Computed values

DFT (r2SCAN) gives Ce1 Mg1 Pt1 (P-62m) a lowest plasmon energy of 11.11 eV.
DFT (r2SCAN) gives Rh3Te2 (Cmcm) a lowest plasmon energy of 21.72 eV.
DFT (r2SCAN) predicts that Cu6GaAl (Pmm2) has a lowest plasmon energy of 13.84 eV.
DFT (r2SCAN) gives La3Pd4P4 (Immm) a lowest plasmon energy of 13.43 eV and a hyperbolic bandwidth of 0.26 eV.
r²SCAN+rVV10 gives La5 Ru1 Te4 (I4/m) a lowest plasmon energy of 11.07 eV and a hyperbolic bandwidth of 0.00 eV.
DFT (r2SCAN) predicts that RuGe (Pm-3m) has a lowest plasmon energy of 20.62 eV.
DFT (r2SCAN) predicts that Ta5 W4 (I4/mmm) has a lowest plasmon energy of 21.70 eV and a hyperbolic bandwidth of 0.00 eV.
DFT (r2SCAN) predicts that TiTaC (P3m1) has a lowest plasmon energy of 19.12 eV and a hyperbolic bandwidth of 0.00 eV.
DFT (r2SCAN) predicts that Ca2Mg (I4/mmm) has a lowest plasmon energy of 4.60 eV and an above-plasmon transparency window width of 0.00 eV.
DFT (r2SCAN) gives Al2 Fe5 (R-3m) a lowest plasmon energy of 17.00 eV.
DFT (r2SCAN) gives Ca4Ag3Au (Pmm2) a lowest plasmon energy of 8.29 eV and a hyperbolic bandwidth of 0.00 eV.
r²SCAN+rVV10 gives La4 Sn1 Te3 (I4/mmm) a lowest plasmon energy of 10.65 eV and a hyperbolic bandwidth of 0.00 eV.